DFT-HSE06 run on GaAl7N8 (space group #8), K substitutional on Al (K_Al), ordered alloy, Wyckoff position 2a, coordinated by 4 N at an average distance of 1.90 Å (remark: a lower state may be missing) finished: emission linewidth at 300 K for electron capture by the -1 charge state = 0.63 eV
HSE06 + one-dimensional multiphonon theory run on monoclinic ZrO2 (space group P21/c), Pd on Zr's site, net spin 1 μB at charge +1 and 0 μB at charge 0 (remark: the same atoms are lower as another defect; the host also self-traps holes; from an extrapolated curve; such values missed their lab check badly, and real capture can be far faster) finished: direct multiphonon-emission cross section for valence-band hole capture at 300 K, q = 0 = 2.5e-15 cm², direct multiphonon-emission cross section for valence-band hole capture at 150 K, q = 0 = 3.2e-15 cm², direct multiphonon-emission cross section for valence-band hole capture at 450 K, q = 0 = 2.2e-15 cm², nonradiative hole capture coefficient at 300 K, direct multiphonon emission, for a centre initially in charge state 0 = 1.6e-08 cm³/s, apparent activation energy E_σ for hole capture at charge 0, from the cross-section near 300 K = -0.01 eV
DFT-r2SCAN run on MgZn7Se8 (space group #216), Au substitutional on Zn (Au_Zn), ordered compound, not a random alloy, Wyckoff site 4b, 4 × Se at d_avg = 2.47 Å finished: Bader charge on Au for defect charge state q = -1 = 0.00 e
r2SCAN+rVV10 run on wurtzite ZnO with Cd on 25% of the cation sites, (0001) film at 0% biaxial strain, one quasi-random Zn36Cd12O48 cell (remark: this method missed its lab check) finished: optical dielectric constant normal to the c-axis = 5.05, high-frequency dielectric constant parallel to the c axis = 5.06
r2SCAN on HSE06 geometries run on HfO2 (space group #29), Mg-Ti pair (Mg_Hf–Ti_Hf), charge -1, spin 1/2, about C1 symmetry, nucleus: Ti with 7 O at 1.78 to 2.52 Å, part of the defect, 3.53 Å from the atom with the most spin (remark: this charge is never the stable one; the electron may be partly the host's own) finished: site spin magnetisation (Voronoi-cell integration) = -0.001 electrons
LAK with a full core hole on r2SCAN geometries run on amorphous Ga-Zn-O with Ga:Zn = 1:1, O atom (neighbours Ga at 1.85 Å (which has 5 O), Ga at 1.97 Å (5 O), Zn at 2.00 Å (5 O)), defect-free, melt-quenched sample 5, broadened by 1 eV, energy scale aligned to the experimental peak of ZnO (remark: such values missed their lab check; a learned potential made the glass) finished: oxygen K-edge XAS onset (0.25 Mb cross-section threshold) = 531.65 eV, centre of gravity of the oxygen K-edge X-ray absorption spectrum over 528–548 eV = 538.88 eV, energy position of peak 1 of 3 in the O K-edge X-ray absorption near-edge structure = 534.0 eV, energy of the 2nd of 3 maxima in the oxygen K-edge X-ray absorption spectrum = 538.9 eV, position of the 3rd of 3 oxygen K-edge X-ray absorption peaks = 546.1 eV
r2SCAN on HSE06 geometries run on HfZrO4 (space group #7), C-Mg pair (C_O–Mg_Hf), polar orthorhombic phase, Hf and Zr in alternate (001) planes, charge -1, spin 1/2, on the O site with 2 Hf and 1 Zr at a mean 2.11 Å, about C1 symmetry, nucleus: O with 2 Zr at 2.10 to 2.21 Å, 1 Mg at 2.17 Å and 1 Hf at 2.18 Å, 2.75 Å from the atom with the most spin finished: ¹⁷O quadrupolar coupling constant C_Q = 1.42 MHz, site spin magnetisation (Voronoi-cell integration) = 0.043 electrons
LAK on r2SCAN geometries run on amorphous In-Zn oxide (In:Zn = 1:3), Zn atom (bonded to 4 O; 3.69 Å from the defect) at an O vacancy holding one H (charge +1; as H on metal; the missing O was bonded to 1 In and 3 Zn; nearest metals Zn at 1.7 Å, Zn at 2.2 Å, In at 2.2 Å, Zn at 2.5 Å and Zn at 3.2 Å) (remark: such values missed their lab check; a learned potential made the glass) finished: ⁶⁷Zn quadrupolar coupling constant C_Q = 18.1 MHz
HSE06 (relaxed in HSE06) run on F occupying the oxygen site in amorphous 2:3:1 In-Ga-Zn oxide (remark: a learned potential made the glass; not checked against measurements; a lower hop is often missed; one hop doesn't show how mobile it is) finished: σ(E_a) over sites, lowest single hop of F, q = +1 = 0.60 eV
HSE06 on r2SCAN geometries run on amorphous In-Ga-O with In:Ga = 1:2, O atom (bonded to 1 In and 2 Ga; to 1 In and 3 Ga without the defect; 2.74 Å from the defect) at interstitial H (charge +1; as a hydroxyl; nearest metals Ga at 2.5 Å, In at 2.6 Å, Ga at 2.6 Å, In at 2.7 Å and In at 2.9 Å) (remark: such values missed their lab check; a learned potential made the glass) finished: ¹⁷O quadrupole coupling C_Q (eQV_zz/h) = 4.96 MHz
DFT-r2SCAN run on an O vacancy with added 2 F near the interface of amorphous La2O3 on amorphous SiO2, 0.5 Å into the amorphous La2O3 from interface 1 (remark: one site in one model; the glass itself may hold the carrier; the same calculation in HSE06 missed its lab check) finished: 0/-2 trap level above the valence band edge of amorphous La2O3 = 2.91 eV
r2SCAN+rVV10//rev-vdW-DF2 run on the reaction H2* → 2 H* on Si-terminated tetragonal WSi2(112) precovered with 12.1 Si per nm², 1.24 nm² cell (remark: not checked against measurements; the surface itself rearranges) finished: reaction energy at infinite separation of the adsorbed species = -0.77 eV